Computed values

1. amorphous In-Ga-Zn oxide (In:Ga:Zn = 2:1:1), O atom (bonded to 3 In; 3.98 Å from the defect) at interstitial H (charge +1; as a hydroxyl; nearest metals In at 2.5 Å, In at 2.5 Å, Ga at 2.5 Å, Ga at 2.5 Å and In at 2.9 Å): LAK on r²SCAN geometries (remark: such values missed their lab check; a learned potential made the glass; the sign means little, as η is near 1) quadrupole coupling C_Q of ¹⁷O -2.79 MHz